| compound | case | method | remark | E_reversed − E_initial (dopants fixed in place) [meV per formula unit] | c-axis spontaneous polarization, half the polarization change on switching [μC/cm²] |
|---|---|---|---|---|---|
| polar o-phase HfO2 with Ce replacing 12.5% of the cations plane by plane, in adjacent cation planes normal to its a axis | stress-free, Hf28Ce4O64 cell, uniform polarization reversal with the polar and spacer layers swapping roles | PBEsol | not checked against measurements | -0.1 | 50.6 |
| polar orthorhombic (Pca21) Hf0.5Zr0.5O2 with S on 3.12% of the anion sites | stress-free, one quasi-random Hf16Zr16O62S2 cell, uniform polarization reversal with the polar and spacer layers swapping roles | PBEsol | not checked against measurements | 36.8 | 55.8 |
| polar o-Hf0.5Zr0.5O2 with 6.25% of the cations replaced by Ti | (111) film at -1% biaxial strain, one quasi-random Hf15Zr15Ti2O64 cell, uniform polarization reversal with the polar and spacer layers swapping roles | PBEsol | not checked against measurements | -0.2 | 57.0 |
| W-substituted orthorhombic Pca2_1 Hf0.5Zr0.5O2 (W on 6.25% of cation sites) compensated by vacancies on 3.12% of cation sites | stress-free, one quasi-random Zr15Hf14W2O64 cell, uniform polarization reversal with the polar and spacer layers swapping roles | PBEsol | not checked against measurements | 9.0 | 56.7 |
| polar o-HfO2 co-doped with cation-site Y (6.25%) and anion-site F (3.12%) | stress-free, one quasi-random Hf30Y2O62F2 cell, uniform polarization reversal with the polar and spacer layers swapping roles | PBEsol | not checked against measurements | 36.1 | 51.4 |
| polar o-ZrO2 with 12.5% of the cations replaced by Sn | stress-free, one quasi-random Zr28Sn4O64 cell, uniform polarization reversal with the polar and spacer layers swapping roles | r2SCAN | not checked against measurements | -0.6 | 42.9 |